Crystal, Symmetry, Functional, E_form [eV per atom]
trigonal In3Al3P2Sb4, P3m1, r²SCAN, -0.27
Sc6In2CN, Fm-3m, DFT-LDA, -1.07